Simulation summary

formula  case  method  remark  harmonic vibrational frequency of the O-H stretch [cm^-1]  R_O-H [angstrom]  Bader net charge on hydrogen [e]
H interstitial in low-density amorphous InGaZnO₄ (5.53 g/cm³)  hydroxyl form, q = -1, O bound to Zn/In at 1.96/2.12 Å, next-closest O to H 2.27 Å away  r2SCAN  a learned potential made the glass; this method's wavenumbers just missed their lab check  3710  0.967  0.56